Relaxed structures from a DFT study of randomly placed Ru atoms on Al sites in Al3Sc (Pm-3m); 5.8 per 100 lattice sites, or 8% of the Al sites

They can include metastable forms, forms that only their symmetry keeps from distorting, and reference structures, such as a clean host or a free molecule. Many lattices were held, and may come from another functional. Learned potentials proposed many of the starting structures, and made any amorphous part.

A periodic cell (144 Al, 12 Ru and 52 Sc atoms), relaxed in PBEsol with the lattice free:
208
Lattice="-0.0109 8.1368 -12.1765 -0.0018 12.1883 8.1064 16.2255 -0.0084 0.0089" pbc="T T T"
Al 10.129 8.134 -10.154
Al 2.02 8.178 -10.157
Al 12.153 10.16 -10.16
Al 14.204 8.11 -10.142
Al 6.07 8.236 -10.08
Al 0.003 10.182 -10.148
Al 4.131 10.165 -10.083
Al 7.999 10.159 -10.059
Al 1.999 6.036 -8.228
Al 6.069 6.067 -8.168
Sc 4.02 8.108 -8.131
Sc 8.13 8.079 -8.114
Sc 12.169 8.141 -8.149
Sc 16.208 8.123 -8.109
Al 2.011 10.177 -8.109
Ru 6.069 10.162 -8.107
Al 10.136 10.151 -8.104
Al 14.182 10.16 -8.105
Sc 4.019 12.239 -8.119
Sc 8.14 12.243 -8.117
Sc 12.163 12.199 -8.122
Sc 16.196 12.205 -8.094
Al 14.183 14.272 -8.078
Al 10.225 6.084 -8.01
Al 14.118 6.087 -8.03
Al 6.073 8.222 -6.176
Al 4.136 10.173 -6.181
Al 8.008 10.157 -6.187
Al 6.079 12.117 -6.187
Al 10.206 4.143 -6.058
Al 14.111 4.167 -6.073
Al 0.042 6.093 -6.095
Al 4.055 6.095 -6.096
Al 8.049 6.089 -6.07
Ru 12.159 6.088 -6.06
Al 10.203 8.026 -6.089
Al 14.109 8.019 -6.084
Al 2.028 8.135 -6.099
Al 12.174 10.162 -6.097
Al 16.199 10.154 -6.083
Al 2.005 12.236 -6.082
Al 10.149 12.212 -6.105
Al 4.071 14.236 -6.099
Al 8.064 14.231 -6.089
Al 1.998 16.235 -6.086
Al 6.067 16.246 -6.067
Al 10.164 16.278 -6.106
Al 14.184 12.219 -6.017
Al 12.425 14.291 -6.01
Al 15.968 14.268 -6.008
Ru 14.209 16.26 -6.049
Sc 4.085 4.063 -4.061
Sc 16.209 4.066 -4.075
Al 10.18 6.079 -4.12
Al 14.125 6.088 -4.133
Sc 0.014 8.119 -4.067
Sc 4.05 8.127 -4.078
Sc 8.087 8.134 -4.066
Al 10.114 10.145 -4.098
Al 14.186 10.13 -4.077
Al 2.04 10.166 -4.071
Al 6.069 10.173 -4.051
Sc 0.012 12.193 -4.055
Sc 4.05 12.2 -4.091
Sc 8.11 12.187 -4.077
Sc 12.143 12.174 -4.07
Al 10.146 14.229 -4.083
Sc 16.172 16.228 -4.068
Sc 8.119 16.258 -4.06
Sc 12.202 16.259 -4.082
Al 14.214 18.247 -4.072
Al 10.17 18.296 -4.123
Sc 8.089 20.301 -4.058
Sc 12.16 4.04 -4.02
Sc 8.086 4.066 -4.045
Al 6.064 6.059 -3.961
Sc 12.147 8.126 -4.04
Ru 14.202 14.141 -3.989
Al 6.023 14.22 -3.975
Sc 4.034 16.257 -4.04
Al 1.977 18.232 -3.988
Al 6.059 18.291 -4.022
Al 2.043 6.022 -3.946
Al 2.096 14.301 -3.78
Al 14.204 12.26 -2.073
Al 12.246 14.208 -2.097
Al 16.159 14.26 -2.083
Al 14.172 16.146 -2.07
Ru 1.971 16.315 -2.055
Al 3.946 18.24 -2.051
Al 12.185 18.272 -2.051
Ru 8.166 1.999 -2.027
Al 12.186 2.007 -2.024
Al 0.085 2.115 -2.022
Al 4.001 2.148 -2.017
Al 10.06 3.961 -2.03
Ru 2.031 4.061 -2.032
Ru 6.051 4.128 -2.012
Al 14.189 4.082 -2.025
Al 0.086 6.029 -2.037
Al 4.061 5.989 -2.019
Al 7.995 6.05 -2.019
Al 12.131 6.077 -2.014
Al 2.042 8.13 -2.039
Al 6.054 8.133 -2.045
Al 10.111 8.116 -2.03
Al 14.203 8.096 -2.036
Al 4.063 10.152 -2.03
Al 8.069 10.17 -2.022
Al 12.17 10.162 -2.045
Al 16.212 10.164 -2.022
Al 2.09 12.229 -2.035
Al 10.139 12.188 -2.024
Al 6.016 12.277 -2.033
Ru 4.106 14.201 -2.034
Al 8.128 14.22 -2.039
Al 6.023 16.152 -2.038
Al 10.162 16.237 -2.039
Al 0.035 18.224 -2.045
Al 8.111 18.271 -2.033
Al 6.154 2.075 -0.285
Al 2.073 14.307 -0.302
Al 10.059 2.016 -0.092
Al 2.044 2.106 -0.091
Al 2.051 6.024 -0.109
Al 6.016 14.217 -0.103
Sc 0.009 0.023 0.009
Sc 4.057 0.011 -0.004
Sc 12.193 0 -0.001
Al 14.208 2.032 -0.004
Sc 4.116 4.051 0.021
Sc 8.065 4.055 -0.012
Sc 12.154 4.057 0.006
Sc 16.214 4.074 0.031
Al 6.064 6.119 -0.026
Al 10.105 6.091 0.009
Al 14.2 6.107 0.01
Sc 4.03 8.129 -0.015
Sc 8.097 8.132 -0.02
Sc 12.167 8.115 -0.017
Sc 16.218 8.135 -0.011
Al 2.02 10.167 0.014
Al 14.136 10.168 0.018
Sc 0.009 12.202 -0.005
Sc 4.036 12.198 0.02
Sc 8.104 12.194 0.007
Sc 12.162 12.198 0.008
Al 10.139 14.211 0.025
Sc 4.04 16.243 -0.033
Sc 8.127 16.242 -0.008
Sc 12.167 16.214 -0.013
Sc 16.191 16.234 0.002
Al 6.071 10.106 0.079
Al 10.18 10.157 0.103
Al 14.197 14.199 0.058
Al 10.121 4.031 2.009
Al 2.031 4.082 2.04
Al 14.192 4.055 2.044
Al 12.198 6.11 2.043
Al 16.193 6.115 2.035
Al 4.166 6.162 2.01
Al 7.98 6.164 2.012
Al 1.986 8.134 2.022
Ru 6.063 8.122 2.028
Al 10.226 8.232 2.033
Al 4.139 10.088 2.032
Al 8.001 10.076 2.026
Ru 12.122 10.162 1.967
Al 10.18 12.096 2.045
Al 2.019 12.193 2.029
Al 6.068 12.24 2.033
Al 0.026 14.217 2.014
Al 4.021 14.224 2.043
Al 8.107 14.218 2.021
Al 2.02 16.239 1.999
Al 6.075 16.21 1.992
Al 6.091 3.936 2.136
Al 14.126 8.396 2.072
Al 16.184 10.165 2.085
Al 14.129 11.961 2.073
Al 12.155 14.201 2.055
Al 10.18 6.133 4.037
Al 6.078 6.178 3.966
Al 2.027 10.149 4.039
Al 6.076 10.076 3.965
Al 10.197 10.16 3.966
Ru 14.25 10.218 4.047
Sc 8.085 12.172 4.039
Al 14.206 14.233 4.041
Al 1.997 6.108 4.059
Sc 4.024 8.117 4.066
Sc 8.136 8.118 4.065
Sc 16.154 8.13 4.085
Sc 12.258 8.193 4.08
Sc 12.199 12.139 4.066
Sc 0.01 12.206 4.054
Sc 4.053 12.192 4.074
Al 10.074 14.202 4.118
Al 2.044 14.294 4.166
Al 6.14 14.28 4.363
Al 12.454 10.105 6.049
Al 16.021 10.107 6.05
Al 14.228 12.17 6.044
Al 4.058 10.146 6.096
Al 8.103 10.13 6.07
Al 2.018 12.15 6.098
Al 6.132 12.185 6.083
Al 10.085 12.249 6.072

A periodic cell (144 Al, 12 Ru and 52 Sc atoms), relaxed in PBEsol with the lattice free:
208
Lattice="-12.1697 -8.1242 -4.0482 -8.1177 4.0575 12.1678 -4.0565 12.1975 -8.1186" pbc="T T T"
Al -14.188 4.037 -10.14
Al -12.206 6.117 -10.116
Al -6.102 10.164 -8.153
Al -14.159 2.022 -8.092
Sc -16.178 4.098 -8.117
Sc -12.159 4.064 -8.108
Al -10.173 6.114 -8.093
Sc -8.122 8.134 -8.119
Sc -12.181 8.154 -8.108
Al -14.184 6.157 -7.997
Al -16.307 2.032 -6.179
Al -18.241 3.98 -6.175
Al -14.186 -0.026 -6.09
Ru -10.128 0.081 -6.072
Al -12.057 1.973 -6.074
Al -8.209 1.967 -6.08
Al -14.195 4.029 -6.082
Al -10.162 4.079 -6.074
Al -20.261 6.103 -6.088
Al -8.13 6.115 -6.084
Al -16.15 6.155 -6.078
Al -12.256 6.161 -6.07
Ru -14.192 8.059 -6.057
Al -10.156 8.201 -6.105
Al -11.855 -1.971 -6.001
Al -6.081 8.223 -6.008
Al -8.022 10.173 -6.028
Al -4.151 10.161 -6.012
Al -6.077 12.112 -6.011
Sc -12.154 -4.062 -4.055
Al -14.176 -2.035 -4.067
Sc -16.234 0 -4.061
Sc -12.134 -0.006 -4.062
Al -14.194 2.017 -4.076
Sc -16.237 4.063 -4.059
Sc -8.132 4.068 -4.064
Al -18.239 6.11 -4.077
Al -14.214 6.148 -4.121
Al -10.171 6.104 -4.06
Al -6.089 6.082 -4.067
Sc -8.148 8.125 -4.071
Sc -4.018 8.087 -4.072
Sc -16.229 8.157 -4.06
Al -10.18 10.18 -4.074
Ru -6.088 10.164 -4.068
Sc -8.138 12.228 -4.079
Ru -10.096 -2.063 -3.99
Sc -8.138 0.001 -4.01
Al -18.25 2.049 -4.047
Al -10.095 1.984 -4.042
Sc -12.186 4.062 -4.047
Sc -4.1 4.055 -4.021
Sc -12.203 8.156 -4.046
Al -6.173 1.95 -3.814
Al -14.277 10.199 -3.826
Ru -6.089 -0.08 -2.05
Al -6.086 8.236 -2.13
Al -8.025 10.179 -2.131
Al -12.109 -6.074 -2.018
Al -14.157 -4.031 -2.019
Al -10.111 -3.905 -2.028
Al -16.223 -2.032 -2.029
Al -11.998 -2.011 -2.025
Al -8.142 -1.997 -2.029
Al -10.102 -0.051 -2.021
Al -18.249 -0.006 -2.024
Al -14.166 -0.029 -2.032
Al -16.235 2.033 -2.026
Al -12.152 2.013 -2.036
Ru -8.204 2.036 -2.041
Al -4.08 1.974 -2.041
Al -10.095 3.972 -2.044
Al -6.165 4.016 -2.035
Al -14.213 4.077 -2.035
Al -2.015 4.08 -2.018
Al -16.321 6.098 -1.952
Al -12.191 6.104 -2.037
Al -8.113 6.12 -2.037
Al -4.069 6.09 -2.039
Al -14.274 8.143 -2.017
Al -18.278 8.163 -1.965
Al -10.149 8.16 -2.038
Ru -16.286 10.1 -2.023
Al -12.219 10.24 -2.038
Al -10.123 12.188 -2.036
Al -18.254 4.148 -1.939
Al -20.182 6.101 -1.946
Al -6.171 1.947 -0.289
Al -14.27 10.245 -0.258
Al -18.285 10.161 -0.153
Ru -10.104 -1.982 -0.063
Al -6.08 -1.987 -0.114
Al -10.078 2.031 -0.11
Al -14.172 -6.069 0.004
Sc -16.233 -4.056 -0.002
Sc -12.129 -4.043 0.018
Al -14.174 -2.033 0.014
Sc -16.204 -0.011 0.013
Sc -12.17 -0.004 0.015
Sc -8.115 -0.022 -0.041
Sc -4.056 -0.004 -0.008
Sc -0.002 0.005 -0.004
Al -18.254 2.021 0.017
Al -14.187 2.019 -0.004
Al -2.03 2.029 0.009
Sc -20.314 4.035 0.015
Sc -16.2 4.034 0.003
Sc -12.171 4.059 -0.001
Sc -8.115 4.078 0.01
Sc -4.068 4.055 -0.011
Al -22.332 6.101 -0.016
Ru -18.257 6.136 -0.032
Al -14.205 6.108 -0.002
Al -10.144 6.093 -0.028
Al -6.089 6.1 -0.02
Sc -20.304 8.132 0.018
Sc -12.172 8.14 -0.017
Sc -8.108 8.146 -0.012
Sc -16.236 8.162 -0.007
Al -10.135 10.168 -0.021
Sc -12.155 12.19 0.016
Sc -8.093 12.196 -0.001
Al -10.136 14.229 0.002
Al -18.255 4.162 1.937
Al -14.187 -4 2.044
Al -11.783 -2.092 1.97
Al -8.455 -2.097 1.999
Al -16.227 -2.036 2.044
Al -18.238 -0.02 2.05
Al -10.134 0.029 1.952
Al -6.101 -0.026 2.013
Al -20.365 1.95 2.04
Al -16.211 2.025 2.044
Al -8.124 2.017 2.022
Al -4.072 2.024 2.008
Al -6.09 4.047 2.009
Al -22.315 4.097 2.026
Al -14.205 4.078 2.031
Al -10.145 4.052 2.035
Al -20.163 6.091 1.969
Al -16.355 6.099 1.956
Al -12.156 6.099 2.028
Al -8.143 6.103 2.034
Al -18.265 8.084 1.951
Al -14.223 8.142 2.01
Al -10.149 8.131 2.018
Al -16.25 10.164 2.019
Al -12.187 10.16 2.021
Al -8.109 10.167 2.032
Al -14.219 12.186 2.017
Al -10.133 12.2 2.036
Al -12.178 14.234 2.015
Al -14.167 -0.066 2.081
Al -12.162 2.011 2.057
Sc -16.233 -4.089 4.047
Sc -8.14 -0.009 4.046
Sc -20.275 4.043 4.046
Sc -16.226 4.058 4.048
Sc -12.223 8.128 4.031
Sc -8.092 8.128 4.039
Sc -20.238 0.011 4.103
Sc -16.23 0.026 4.069
Sc -12.158 -0.037 4.1
Al -14.204 2.011 4.14
Al -6.109 2.031 4.083
Al -18.25 2.096 4.074
Sc -12.18 4.069 4.063
Sc -8.122 4.068 4.059
Al -18.255 6.027 4.145
Al -14.229 6.099 4.061
Al -6.09 6.096 4.061
Sc -16.255 8.138 4.055
Al -10.159 10.072 4.144
Al -14.21 10.168 4.099
Sc -12.187 12.192 4.057
Al -18.179 -2.021 4.169
Al -10.146 1.976 4.153
Al -10.152 6.179 4.154
Al -14.239 -2.061 4.274
Al -18.183 -4.006 6.089
Al -20.306 -2.023 6.084
Ru -16.243 -2.044 6.118
Al -18.182 -0.051 6.142
Al -14.228 -0.129 6.09
Ru -10.12 0.045 6.076
Al -12.082 1.982 6.097
Al -8.201 1.971 6.092
Al -14.205 4.081 6.1
Al -10.143 4.067 6.085
Al -6.105 4.084 6.093
Al -12.103 6.174 6.093
Al -8.206 6.178 6.092
Al -14.235 8.083 6.103
Ru -10.152 8.124 6.073
Al -12.093 10.068 6.087
Al -16.497 2.135 6.167
Al -18.198 -2.049 8.025
Al -10.153 1.964 8.036
Al -10.149 6.185 8.024
Al -10.136 10.066 8.023
Sc -16.233 0.014 8.109
Sc -12.194 -0.021 8.083
Sc -12.166 4.072 8.097
Sc -8.11 4.079 8.11
Al -14.201 2.083 8.161
Al -14.225 -0.024 10.118
Al -12.252 2.067 10.11
Al -10.136 4.058 10.118

A periodic cell (144 Al, 12 Ru and 52 Sc atoms), relaxed in PBEsol with the lattice free:
208
Lattice="-4.0582 12.171 -0.0007 0.0017 0.0015 -16.2222 -16.2366 -4.0583 0.0022" pbc="T T T"
Sc -16.237 4.049 -16.196
Sc -12.177 4.053 -16.189
Sc -4.033 4.088 -16.195
Al -10.16 6.088 -16.214
Sc -12.194 8.118 -16.215
Sc -4.064 8.131 -16.19
Al -6.147 10.151 -16.152
Al -10.071 10.147 -16.147
Al -16.16 -2.037 -14.173
Al -12.27 -2.019 -14.158
Al -8.13 -2.024 -14.185
Al -6.007 -0.072 -14.201
Al -10.164 -0.037 -14.176
Al -2.086 -0.044 -14.185
Al -16.217 1.998 -14.203
Al -12.23 2.008 -14.174
Al -8.098 2.01 -14.208
Al -4.039 2.044 -14.169
Al -18.261 4.046 -14.162
Al -10.151 4.042 -14.187
Al -6.083 4.047 -14.207
Al -2.013 4.036 -14.18
Al -14.212 4.051 -14.154
Al -16.259 6.11 -14.197
Al -12.196 6.095 -14.191
Al -8.113 6.078 -14.206
Al -4.027 6.102 -14.186
Al -14.232 8.15 -14.182
Al -18.267 8.203 -14.157
Al -10.064 8.212 -14.204
Al -6.16 8.226 -14.195
Ru -8.114 10.167 -14.208
Al -4.005 10.174 -14.191
Al -14.21 -0.078 -14.146
Ru -14.204 -2.001 -12.264
Al -10.059 10.147 -12.262
Al -6.146 10.173 -12.256
Sc -8.093 -0.001 -12.159
Al -6.084 2.035 -12.162
Sc -16.242 4.057 -12.162
Sc -8.113 4.053 -12.172
Sc -4.071 4.08 -12.159
Al -10.134 6.092 -12.186
Al -6.084 6.104 -12.197
Sc -12.164 8.116 -12.174
Sc -8.105 8.099 -12.156
Sc -4.054 8.113 -12.158
Sc -16.209 -4.014 -12.144
Al -10.194 -2.021 -12.067
Sc -16.224 -0.054 -12.147
Sc -12.197 -0.023 -12.137
Sc -4.064 0.037 -12.118
Al -18.198 1.991 -12.052
Al -10.15 2.01 -12.139
Sc -12.179 4.062 -12.139
Al -18.266 6.084 -12.114
Al -14.222 6.102 -12.121
Sc -16.275 8.158 -12.145
Al -14.274 1.998 -12.006
Al -2.001 2.041 -12.037
Al -14.205 -3.549 -10.185
Al -14.23 -0.332 -10.219
Al -10.128 8.103 -10.15
Ru -16.307 -1.993 -10.075
Ru -12.106 -1.997 -10.076
Al -10.174 -0.067 -10.13
Al -6.08 -0.01 -10.116
Al -1.977 0.09 -10.13
Ru -16.219 1.967 -10.131
Al -12.177 2.033 -10.126
Al -8.085 2.031 -10.117
Al -4.108 2.065 -10.112
Al -18.196 3.911 -10.137
Al -14.278 3.961 -10.118
Al -10.127 4.083 -10.116
Al -1.972 4.074 -10.128
Al -6.098 4.16 -10.08
Al -16.248 6.091 -10.135
Al -12.172 6.092 -10.129
Al -8.046 6.088 -10.072
Al -4.159 6.085 -10.073
Al -6.079 8.048 -10.088
Al -14.272 8.21 -10.132
Al -12.133 10.134 -10.135
Al -8.094 10.148 -10.118
Al -4.083 10.13 -10.143
Al -10.189 -2.034 -8.152
Al -14.255 1.939 -8.187
Al -18.193 2.003 -8.205
Al -2.002 2.062 -8.176
Al -18.269 6.093 -8.161
Sc -16.224 -4.035 -8.119
Sc -16.226 -0.008 -8.143
Sc -12.158 0.001 -8.138
Sc -8.093 -0.014 -8.094
Sc -4.064 0.011 -8.096
Al -10.132 2.025 -8.09
Sc -16.233 4.051 -8.099
Sc -12.18 4.062 -8.12
Sc -8.097 4.062 -8.083
Sc -4.099 4.085 -8.097
Al -14.212 6.089 -8.134
Ru -6.121 6.13 -8.138
Sc -16.261 8.123 -8.108
Sc -12.191 8.108 -8.129
Sc -8.101 8.115 -8.111
Sc -4.037 8.102 -8.126
Al -6.085 10.173 -8.093
Al -14.195 -1.947 -8.041
Al -6.091 2.082 -8.006
Al -10.13 6.154 -7.969
Al -10.133 10.065 -8.015
Al -4.31 6.021 -6.159
Al -16.167 -1.954 -6.062
Al -12.262 -1.954 -6.071
Ru -14.204 -0.01 -6.138
Al -10.119 -0.028 -6.087
Al -6.082 -0.001 -6.067
Al -2.028 0.061 -6.092
Al -16.093 1.939 -6.077
Al -12.325 1.958 -6.102
Al -8 2.07 -6.053
Al -4.153 2.098 -6.085
Al -18.27 3.997 -6.112
Al -10.154 4.041 -6.087
Al -14.196 4.063 -6.121
Al -2.036 4.088 -6.094
Al -16.249 6.085 -6.076
Al -7.966 6.067 -6.147
Al -12.124 6.162 -6.079
Al -18.272 8.106 -6.086
Al -14.226 8.129 -6.087
Ru -10.113 8.105 -6.092
Al -6.074 8.076 -6.148
Al -12.069 10.058 -6.082
Al -8.178 10.07 -6.081
Al -4.04 10.135 -6.089
Ru -6.106 4.009 -6.03
Al -10.133 6.15 -4.199
Al -14.217 -1.955 -4.148
Al -10.153 -2.033 -4.069
Sc -4.052 -0.022 -4.084
Al -10.154 2.029 -4.077
Sc -16.222 4.037 -4.097
Sc -12.181 4.05 -4.098
Sc -8.111 4.054 -4.056
Sc -4.051 4.091 -4.075
Al -6.086 6.018 -4.087
Sc -16.249 8.106 -4.065
Sc -8.097 8.084 -4.062
Sc -4.066 8.1 -4.09
Al -10.138 10.053 -4.142
Al -6.08 10.133 -4.068
Sc -4.061 12.166 -4.06
Sc -16.268 0.01 -4.025
Sc -12.168 0.015 -4.046
Sc -8.106 -0.02 -4.049
Al -14.216 2.022 -4.043
Al -2.11 2.031 -3.991
Al -6.013 2.076 -4.044
Al -14.216 6.022 -3.96
Sc -12.208 8.113 -4.026
Al -18.25 2.086 -3.922
Al -18.252 6.003 -3.949
Al -8.141 10.114 -2.053
Al -16.218 -2.033 -2.048
Al -12.199 -2.026 -2.045
Al -14.226 -0.003 -2.029
Al -10.156 0.011 -2.031
Al -6.015 0.088 -2.045
Al -2.097 0.073 -2.034
Al -8.105 2.025 -2.037
Ru -4.078 2.014 -2.04
Al -12.289 2.107 -2.047
Al -16.208 2.164 -2.044
Al -2.112 3.945 -2.028
Al -5.989 3.962 -2.016
Ru -18.271 4.063 -2.02
Ru -14.199 4.059 -2.05
Al -10.151 4.051 -2.041
Al -16.24 5.934 -2.041
Al -12.253 6.003 -2.042
Al -8.115 6.065 -2.044
Al -3.981 6.17 -2.03
Al -18.259 8.121 -2.047
Al -14.228 8.117 -2.033
Al -10.158 8.088 -2.021
Al -6.088 8.124 -2.027
Al -12.151 10.141 -2.023
Al -3.972 10.068 -2.033
Al -6.003 2.017 -0.077
Al -2.1 2.02 -0.087
Al -18.245 2.086 -0.144
Al -14.222 2.09 -0.111
Al -18.255 6.02 -0.121
Al -14.226 6.008 -0.124
Al -14.214 -2.029 -0.024
Al -10.168 -2.029 0.003
Sc -16.247 -0.005 -0.022
Sc -12.195 0.013 -0.014
Sc -8.12 -0.006 -0.005
Sc -4.046 -0.003 -0.006
Al -10.163 2.028 -0.01
Sc -8.112 4.042 -0.012
Al -6.073 6.085 -0.006
Sc -20.29 8.107 -0.027
Sc -16.242 8.107 -0.022
Sc -8.118 8.082 -0.029
